{"formula": "InSiP", "sg": "#160", "xc": "TASK", "theoretical energy band gap [eV]": 1.52}
{"formula": "tetragonal PTO", "case": "uniaxially strained by -2.4% along [100]", "xc": "DSH", "theoretical energy band gap [eV]": 3.68}
{"formula": "KRbAl2Se4", "sg": "Pm", "case": "on the lattice of KRbAl2S4", "xc": "r2SCAN meta-GGA", "lowest zone-center optical phonon frequency (negative if imaginary) [cm-1]": 36.22, "relative permittivity ε_r (electronic contribution, averaged over directions)": 3.676, "polarization-averaged long-wavelength refractive index": 1.917}
{"formula": "La2Pd2PSbO2", "sg": "#99", "xc": "SevenNet-0 (machine-learned potential)", "remark": "doubtful: it relaxed to a cell whose proportions differ from the given one's by over 8%", "formation energy from the elements [eV/atom]": -1.87}